First-principles data

gaseous Nb(SiH3)Cl4⁺ (doublet, rearranged, cation of: tetrachloro(silyl)niobium) was studied in ωB97X-D3(BJ), where its Nb-Si distance equals 3.829 Å and its shortest Nb-Cl distance equals 2.213 Å. gaseous Nb(SiH3)F4⁺ (doublet, rearranged, cation of: tetrafluoro(silyl)niobium) was studied in ωB97X-D3(BJ), where its Nb-Si distance equals 3.799 Å and its shortest Nb-F distance equals 1.821 Å.